DFT results

Task: estimate the PBEsol result for CsRbPtBi2 in Cmcm (remark: doubtful).
Answer: reciprocal of the direction-averaged inverse hole effective mass 0.214 m0